Q: What does HISS give for a polar-face SiO2/4H-SiC structure with one Si atom near the interface replaced by Ti (within the 4H-SiC layer, 1.3 Å from its C-polar (000-1) face adjoining SiO2 at interface 2, site bonded to 4 C) (remark: one site in one model; includes a wider rearrangement of the stack)?
A: The effective U for charge state +1 is 1.42 eV.